Calculations on Sn6H18F2N2Pd in C2/m with r2SCAN+rVV10 yield an average distance from the Sn site to its first coordination shell of 1.711 Å.
With r2SCAN, we obtain for monoclinic Al2Sn6PN in C2/m, monoclinic an average distance from the Sn site to its first coordination shell of 2.552 Å.
Calculations on monoclinic In6Sn6P2N in C2/m, monoclinic with r2SCAN yield an average distance from the Sn site to its first coordination shell of 2.459 Å.
With r2SCAN, we obtain for monoclinic Sn2CoSi2 in C2/m, monoclinic an average distance from the Sn site to its first coordination shell of 3.147 Å.
With PBEsol, we obtain for monoclinic Sn3Ag2Au4 in C2/m, monoclinic an average distance from the Sn site to its first coordination shell of 3.020 Å.
Calculations on monoclinic MnBSn in P2_1/m, monoclinic with r2SCAN yield an average distance from the Sn site to its first coordination shell of 2.344 Å.
With PBEsol, we obtain for monoclinic Sn5Hf3C4S2O2 in Pm, monoclinic an average distance from the Sn site to its first coordination shell of 2.595 Å.
Calculations on trigonal Sn5C3Ge2 in P3m1, trigonal with r2SCAN (remark: doubtful: a label or description may not fit the structure that was computed) yield an average distance from the Sn site to its first coordination shell of 2.281 Å.
Calculations on monoclinic VSn3N in C2/m, monoclinic with r2SCAN (remark: doubtful: the cells may differ in a second way, such as a distortion that only some of them made, so their differences needn't come from the stated change) yield an average distance from the Sn site to its first coordination shell of 2.697 Å.
With r2SCAN, we obtain for Sn3SiC in Cm an average distance from the Sn site to its first coordination shell of 2.571 Å.